Simulation summary

amorphous GeSe2, reaction Se-Se + HCl → Se-Cl + H-Se of one molecule with one Se-Se bond, at one 2.34 Å bond picked for a low transition state and for a low product, with the attacked Se bonded to 1 Se and 1 Ge, and the leaving Se to 1 Se and 1 Ge at an angle of 101° to the bond, in the product / r2SCAN+rVV10 (remark: a learned potential made the glass; the attacked bond doesn't fully break) / r(Se_attacked···Se_leaving) 2.83 Å / Se(attacked)–Cl(molecule) distance 2.30 Å / distance between the attacking molecule's chlorine and the transferring hydrogen 5.36 Å / distance between the leaving Se and the transferred H 1.48 Å